First-principles data

Compound & Functional & Work of separation per unit area [J/m^2] & d$_{min}$ (film–substrate) [angstrom] & Dipole-induced potential shift at the interface [eV] \\
\hline
monoclinic Ga$_2$O$_3$(100)/cubic GaN(110) interface & r2SCAN+rVV10 & 1.81 & 1.84 & -0.17 \\